According to BEEF-vdW, Ti2WAl2 in C2/m (at 5 GPa) has an electronic DOS in a window of about ±0.2 eV centered on the Fermi energy of 0.709 states/eV per atom.
At the r²SCAN level, AgCO3 in #167 shows an electronic DOS in a window of about ±0.2 eV centered on the Fermi energy of 0.499 states/eV per atom.